Simulation summary

CoPt (100) [P4/mmm]/InGaSb2 (100) [P-4m2] [zincblende (110)] interface by r2SCAN+rVV10 (remark: this method failed a lab check: work of separation) => interfacial work of separation 2.87 J m⁻²
strontium stannate (010) [Pnma]/bismuth oxybromide (001) [P4/nmm] interface by r2SCAN+rVV10 with HSE06 band edges => valence band offset ΔEv (positive if lower in BiOBr) 1.54 eV, conduction band offset ΔEc (positive if lower in BiOBr) 2.32 eV
silicon (110) [Fd-3m]/barium triselenide (100) [P-42_1m] interface, fit 4 by r2SCAN+rVV10 => interfacial work of separation 1.27 J m⁻², minimum interfacial distance 2.29 Å, interface dipole Δ 0.457 eV
Pbcn W2C(010) on Cmc21 Zn2PN3(100) by r2SCAN+rVV10 with HSE06 band edges (remark: this method failed a lab check: a barrier's change between two metals on one substrate) => electron Schottky barrier 1.82 eV, hole Schottky barrier 2.40 eV
hafnium (0001)/1L-GeSe junction by r2SCAN+rVV10 (remark: the sheet didn't stay whole) => work of separation without relaxation 4.96 J m⁻², out-of-plane spacing between the 2D layer and the electrode 2.15 Å, work function Φ of the contact 4.56 eV, E_vac(with sheet) − E_vac(without sheet) 0.158 eV
titanium nitride (100) [Fm-3m]/potassium uranate (001) [I4/mmm] Schottky contact by r2SCAN+rVV10 with HSE06 band edges (remark: this method failed a lab check: a barrier's change between two metals on one substrate) => electron Schottky barrier 0.691 eV, hole Schottky barrier 2.59 eV
film of gold (111) on Sr-terminated strontium hafnate (101) by r2SCAN+rVV10 with HSE06 band edges => electron Schottky barrier 3.53 eV
HfZr [P-6m2] by r2SCAN meta-GGA => bulk modulus K 103 GPa
Pm-3m CoGa(110) on F-43m BeTe(110) by r2SCAN+rVV10 (remark: this method failed a lab check: work of separation) => interfacial work of separation 1.05 J m⁻²
Fm-3m TaC(100) on Fm-3m Rb2O(111), fit 3 by r2SCAN+rVV10 with HSE06 band edges (remark: this method failed a lab check: a barrier's change between two metals on one substrate) => electron Schottky barrier 2.01 eV, hole Schottky barrier 0.735 eV
cobalt distannide (100) [I4/mcm]/ZrMo2 (111) [Fd-3m] interface, fit 2 by r2SCAN+rVV10 => interfacial work of separation 3.35 J m⁻², minimum interfacial distance 2.72 Å, ΔΦ (CoSn2 relative to ZrMo2) 1.47 eV
sodium fluoride (100) [Fm-3m]/boron nitride (0001) [P6_3/mmc] interface by r2SCAN+rVV10 with HSE06 band edges => valence band offset ΔEv (positive if lower in BN) -1.98 eV, conduction band offset ΔEc (positive if lower in BN) 1.34 eV
platinum ditelluride/1L-HfS2 junction by r2SCAN+rVV10 => work of separation without relaxation 0.270 J m⁻², out-of-plane spacing between the 2D layer and the electrode 3.40 Å, work function Φ of the contact 4.37 eV, E_vac(with sheet) − E_vac(without sheet) 0.747 eV
Sc4SiTe3 [P2/c] by r2SCAN+rVV10 => formation energy per atom -1.3 eV per atom
CaZn2P2 (0001) [P-3m1]/aluminum arsenide (111)A [F-43m] interface by r2SCAN+rVV10 => interfacial work of separation 1.30 J m⁻², minimum interfacial distance 2.41 Å, interface dipole Δ -0.392 eV
film of rhodium (111) on lanthanum oxyorthosilicate (100) by r2SCAN+rVV10 => vertical distance across the interface 2.29 Å